Compound  Space group  System  Theory  Remark  Result
amorphous Sc2O3 with one added Rh atom  -  charge +1, Fermi level at mid-gap, mean over cells' lowest sites  PBEsol on r2SCAN geometries  not checked against measurements; a learned potential made the glass; the glass settled further in some cells  solution energy (against bulk Rh) 1.91 eV; solution energy (against a free Rh atom) -4.76 eV
RhAl  Pm-3m  I trapped at a vacancy of Al, I next to 8 Rh and 6 Al, including the vacancy's formation, I taken from HI with release of H2, removed Al referred to the pure element  RPBE on rescaled r2SCAN geometries  not checked against measurements  solution energy (without zero-point energy) 6.50 eV; solution energy (with zero-point energy from r2SCAN) 6.52 eV